Q: What does DFT (r2SCAN) give for the Pd8SbSe2 (100) surface [C2/m] (13.9 Å slab)?
A: The D(E) averaged from about 0.2 eV below to about 0.2 eV above EF is 0.444 states/eV per atom.

Task: estimate the PBEsol+SOC result for the UCu2Ge2 (100) surface [I4/mmm] (4.0 Å slab).
Answer: D(E) averaged from about 0.2 eV below to about 0.2 eV above EF 1.500 states/eV per atom, maximum local spin moment 2.109 Bohr magnetons and largest single-atom μ_orb (magnitude) 2.861 Bohr magnetons

Task: estimate the HISS result for the Nb5W4Mo (101) surface [P4/mmm] (12.6 Å slab).
Answer: D(E) averaged from about 0.2 eV below to about 0.2 eV above EF 0.589 states/eV per atom

Q: What does DFT (PBEsol) give for the LaIr2GeSi (100) surface [I4mm] (8.3 Å slab)?
A: The D(E) averaged from about 0.2 eV below to about 0.2 eV above EF is 0.504 states/eV per atom.

Q: What does vdW-DF3-opt1 give for the InBi (101) surface [P4/nmm] (10.4 Å slab) (remark: doubtful)?
A: The D(E) averaged from about 0.2 eV below to about 0.2 eV above EF is 0.245 states/eV per atom.

Q: What does OFR2 give for NbVFe2 [P4/mmm]?
A: The D(E) averaged from about 0.2 eV below to about 0.2 eV above EF is 0.741 states/eV per atom, the ⟨vF⟩ is 3.423 10⁵ m/s, the spin polarization around the Fermi energy is -25.06 % and the maximum local spin moment is 0.445 Bohr magnetons.

Q: What does r2SCAN+rVV10 give for the Ba2IrNiZn6 (11-20) surface [R-3m] (13.2 Å slab)?
A: The D(E) averaged from about 0.2 eV below to about 0.2 eV above EF is 0.405 states/eV per atom.

Q: What does hybrid DFT (HSE06) give for the MgPt2Si2 (010) surface [C2/m] (3.4 Å slab)?
A: The D(E) averaged from about 0.2 eV below to about 0.2 eV above EF is 0.456 states/eV per atom.

Q: What does DFT (r2SCAN) give for the Sc3PTe (010) surface [P21/m] (5.8 Å slab)?
A: The D(E) averaged from about 0.2 eV below to about 0.2 eV above EF is 0.994 states/eV per atom.

Task: estimate the SG4 result for the Ta6W5Al (001) surface [Immm] (20.5 Å slab).
Answer: D(E) averaged from about 0.2 eV below to about 0.2 eV above EF 0.712 states/eV per atom

Q: What does DFT (PBEsol) give for PdZn3 [I4/mmm]?
A: The D(E) averaged from about 0.2 eV below to about 0.2 eV above EF is 0.310 states/eV per atom.

Q: What does r2SCAN+D3(BJ) give for a sheet of HfVSe4 [P21/m] (1L nanosheet)?
A: The D(E) averaged from about 0.2 eV below to about 0.2 eV above EF is 0.330 states/eV per atom, the spin polarization around the Fermi energy is 68.55 % and the maximum local spin moment is 1.369 Bohr magnetons.

Task: estimate the BLYP result for the BaNiCu2 (11-20) surface [R-3m] (4.2 Å slab).
Answer: D(E) averaged from about 0.2 eV below to about 0.2 eV above EF 0.705 states/eV per atom

Q: What does DFT (r2SCAN) give for YNiZn3 [P21/m]?
A: The D(E) averaged from about 0.2 eV below to about 0.2 eV above EF is 0.596 states/eV per atom, the G_Hill is 28.93 GPa, the modulus of elasticity (Hill average) is 78.30 GPa, the Poisson's ratio (Hill) is 0.353, the polycrystalline longitudinal sound velocity is 4.318 km s⁻¹ and the S-wave velocity of the polycrystalline material is 2.058 km s⁻¹.

Q: What does DFT (r2SCAN) give for the LaPt4Zn2Al (10-10) surface [R-3m] (3.7 Å slab)?
A: The D(E) averaged from about 0.2 eV below to about 0.2 eV above EF is 0.331 states/eV per atom.

Q: What does SG4 give for a (001) film of CaInF6 (~13 Å thick, outermost F replaced by Br)?
A: The D(E) averaged from about 0.2 eV below to about 0.2 eV above EF is 1.970 states/eV per atom.

Task: estimate the hybrid DFT (HSE06) result for the SrMg5In6 (010) surface [Cmmm] (7.1 Å slab).
Answer: D(E) averaged from about 0.2 eV below to about 0.2 eV above EF 0.475 states/eV per atom

Task: estimate the DFT (PBEsol) result for the Mg3La4Sc (110) surface [P4/mmm] (13.7 Å slab).
Answer: D(E) averaged from about 0.2 eV below to about 0.2 eV above EF 1.374 states/eV per atom

Task: estimate the WC result for the Ti2CoIn (100) surface [C2/m] (12.3 Å slab).
Answer: D(E) averaged from about 0.2 eV below to about 0.2 eV above EF 0.865 states/eV per atom

Task: estimate the SG4 result for a sheet of YGaI [P-3m1] (1L nanosheet).
Answer: D(E) averaged from about 0.2 eV below to about 0.2 eV above EF 0.263 states/eV per atom

Q: What does DFT (PBEsol) give for the HfPd2Cu (100) surface [I4/mmm] (3.9 Å slab) (remark: doubtful)?
A: The D(E) averaged from about 0.2 eV below to about 0.2 eV above EF is 0.995 states/eV per atom.

Q: What does HISS give for the FeCoPt4Ni4 (110) surface [P4mm] (5.6 Å slab) (remark: doubtful: the cells may be in different spin or electronic states, so their differences needn't come from the stated change)?
A: The D(E) averaged from about 0.2 eV below to about 0.2 eV above EF is 0.283 states/eV per atom, the spin polarization around the Fermi energy is -34.55 % and the maximum local spin moment is 3.467 Bohr magnetons.

Q: What does DFT (r2SCAN) give for the YMnVSi2 (100) surface [I-4m2] (5.7 Å slab) (remark: doubtful)?
A: The D(E) averaged from about 0.2 eV below to about 0.2 eV above EF is 0.636 states/eV per atom, the spin polarization around the Fermi energy is 11.79 % and the maximum local spin moment is 3.670 Bohr magnetons.

Task: estimate the DFT (r2SCAN) result for the ScMo2Al4 (101) surface [I4/mmm] (8.2 Å slab).
Answer: D(E) averaged from about 0.2 eV below to about 0.2 eV above EF 0.565 states/eV per atom

Task: estimate the SG4 result for a (110) film of Y2ZnIn (about 10 Å thick, with Pb for the outermost In).
Answer: D(E) averaged from about 0.2 eV below to about 0.2 eV above EF 0.637 states/eV per atom

Task: estimate the hybrid DFT (HSE06) result for the Ba3In4Ge2 (010) surface [C2/m] (7.1 Å slab).
Answer: D(E) averaged from about 0.2 eV below to about 0.2 eV above EF 0.302 states/eV per atom

Task: estimate the DFT (PBEsol) result for CaLaPt4In2 [P-6m2].
Answer: D(E) averaged from about 0.2 eV below to about 0.2 eV above EF 0.419 states/eV per atom

Task: estimate the DFT (PBEsol) result for the MgGa2 (0001) surface [P63/mmc] (3.4 Å slab).
Answer: D(E) averaged from about 0.2 eV below to about 0.2 eV above EF 1.318 states/eV per atom

Task: estimate the DFT-LDA result for the (101) surface of Sc5RhIn4 [P4/mmm] (12.5 Å film).
Answer: D(E) averaged from about 0.2 eV below to about 0.2 eV above EF 0.885 states/eV per atom and maximum local spin moment 0.193 Bohr magnetons

Task: estimate the DFT (PBEsol) result for the AgCu3 (110) surface [P4/mmm] (5.7 Å slab) (remark: doubtful).
Answer: D(E) averaged from about 0.2 eV below to about 0.2 eV above EF 0.390 states/eV per atom

Q: What does DFT (r2SCAN) give for the (11-20) surface of CoPt3Ni3 [R3m] (6.6 Å film)?
A: The D(E) averaged from about 0.2 eV below to about 0.2 eV above EF is 0.966 states/eV per atom, the spin polarization around the Fermi energy is -53.49 % and the maximum local spin moment is 2.173 Bohr magnetons.

Task: estimate the rMS-RPBEl result for the (11-20) surface of BaZn2Al [R3m] (6.5 Å film) (remark: doubtful).
Answer: D(E) averaged from about 0.2 eV below to about 0.2 eV above EF 0.700 states/eV per atom